Computed values

We ran DFT-PBEsol on ZrTi3N2 in Amm2, orthorhombic and found that its K_0 is 208 GPa.

We ran DFT-r2SCAN on zirconium digermanide in P21/m, monoclinic and found that its K_0 is 117 GPa.

We ran DFT-PBEsol on LaAgInGa in F-43m, cubic and found that its K_0 is 69 GPa.

We ran DFT-PBEsol on W2SiN in P2 and found that its K_0 is 278 GPa.

We ran DFT-HSE06 on TiZrO in P3m1 and found that its K_0 is 187 GPa.

When RhCo in P2/m, monoclinic is calculated with PET-OMat-S (machine-learned potential), the K_0 is 103 GPa.

We ran MACE-MPA-0 (machine-learned potential) on Fe2CoNi4 in I4/mmm, tetragonal and found that its K_0 is 179 GPa.

When Ni2Pd4AgBi in P4/mmm, tetragonal is calculated with DFT-r2SCAN, the K_0 is 140 GPa.

We ran Stillinger-Weber (force field) on Zn4Hg4SeSTe6 in Cm, monoclinic and found that its K_0 is 51 GPa.

We ran DFT-PBEsol on NbCoP in P-62m, hexagonal and found that its K_0 is 252 GPa.

We ran MACE-MPA-0 (machine-learned potential) on Rb2Na2Cu2SbP in Pm, monoclinic (remark: doubtful) and found that its K_0 is 26 GPa.

We ran PET-MAD-S 1.6 (machine-learned potential) on Ta4CN3 in P-6m2 and found that its K_0 is 274 GPa.

We ran DFT-PBEsol on sodium strontium orthoborate in C2/m, monoclinic and found that its K_0 is 79 GPa.